Calculated properties

## single Co atom adsorbed on Au(111) at a biaxial strain of −1.5%
transition-state theory on PBEsol with r²SCAN+rVV10's prefactor results
remark: not checked against measurements
rate constant k_hop(25 °C) per path, easiest direction: 2.9e+10 s⁻¹
rate constant k_hop(100 °C) per path, easiest direction: 7.3e+10 s⁻¹

## single Ti atom adsorbed on Rh(111) at a biaxial strain of −1.5%
transition-state theory on RPBE with PBEsol's prefactor results
remark: not checked against measurements
rate constant k_hop(25 °C) per path, easiest direction: 8.8e+07 s⁻¹
rate constant k_hop(100 °C) per path, easiest direction: 7.2e+08 s⁻¹
rate constant k_hop(250 °C) per path, easiest direction: 7.8e+09 s⁻¹
rate constant k_hop(400 °C) per path, easiest direction: 2.9e+10 s⁻¹

## single Co adatom on monolayer h-BN under 3% of biaxial tension
transition-state theory on rev-vdW-DF2 with r²SCAN+rVV10's prefactor results
remark: the same calculation in r2SCAN+rVV10 missed its lab check on barriers; a closer site of lower spin may have been missed; only a scale, as the barrier is under 3 kT
rate constant k_hop(250 °C) per path, easiest direction: 1.8e+11 s⁻¹
rate constant k_hop(400 °C) per path, easiest direction: 3.4e+11 s⁻¹

## a single Cl adatom on Cu(110)
transition-state theory on PBEsol with r²SCAN+rVV10's prefactor results
remark: the same calculation in r2SCAN+rVV10 missed its lab check on barriers
rate constant k_hop(25 °C) per path, easiest direction: 1.2e+09 s⁻¹
rate constant k_hop(100 °C) per path, easiest direction: 6e+09 s⁻¹
rate constant k_hop(250 °C) per path, easiest direction: 3.7e+10 s⁻¹
rate constant k_hop(400 °C) per path, easiest direction: 1e+11 s⁻¹